* gaseous SeH(OtBu), name: (tert-butoxo)hydridoselenium: ωB97M-V//ωB97X-D3(BJ) (remark: not checked against measurements) VIE 8.82 eV, EA_adiab 0.61 eV
* alpha-TeO₂ in P4₁2₁2, no. 92, Cl at the O position: r2SCAN with HSE06 band edges (remark: this method missed its lab check on levels) zero-phonon line energy E_ZPL for capture of a hole by the defect with charge -1 2.70 eV, Franck–Condon shift for hole capture at charge -1 1.00 eV, mean phonon energy of the q → q + 1 hole-capture transition with q = -1 41 meV, lower bound to the Huang-Rhys S factor for hole capture at a centre in charge state -1 24.4, classical hole capture barrier (q = -1) 0.73 eV, emission linewidth at 300 K for hole capture by the -1 charge state 0.59 eV